DFT results

Sr5P3F (P63/mcm) was studied in r²SCAN+rVV10 shifted to the HSE06 gap, where its calculated absorption edge offset above Eg equals 0.16 eV, its photon energy at which the direct absorption coefficient reaches 10 μm⁻¹ equals 2.70 eV, its α_direct at λ = 589 nm equals 2.4 per μm and its ideal PCE at 0.5 μm absorber thickness (direct transitions only) equals 26.0 %.

Within r²SCAN shifted to the HSE06 gap, monoclinic Ca2InRhO6 (No. 14) is found to have a calculated absorption edge offset above Eg of 0.03 eV, a photon energy at which the direct absorption coefficient reaches 10 μm⁻¹ of 1.51 eV, an α_direct at λ = 589 nm of 14 per μm and an ideal PCE at 0.5 μm absorber thickness (direct transitions only) of 32.2 %.

Within r²SCAN+rVV10 shifted to the HSE06 gap, SrLaAuSeS2 (Cmcm) is found to have a calculated absorption edge offset above Eg of 0.07 eV, a photon energy at which the direct absorption coefficient reaches 10 μm⁻¹ of 3.26 eV, an α_direct at λ = 589 nm of 0.00 per μm and an ideal PCE at 0.5 μm absorber thickness (direct transitions only) of 12.1 %.

Within r²SCAN shifted to the HSE06 gap, orthorhombic CuAlSnSe4 (No. 74) is found to have a calculated absorption edge offset above Eg of 0.20 eV, a photon energy at which the direct absorption coefficient reaches 10 μm⁻¹ of 1.76 eV, an α_direct at λ = 589 nm of 13 per μm and an ideal PCE at 0.5 μm absorber thickness (direct transitions only) of 19.8 %.